ZrSn3Se8 (space group R-3m) by rVV10 -> density of states within about 0.4 eV of the Fermi level 0.408 states/eV per atom, shear modulus (Hill average) 13.40 GPa, Young's modulus (Hill average) 35.63 GPa, elastic constant C11 80.97 GPa, elastic constant C12 29.58 GPa, elastic constant C13 20.26 GPa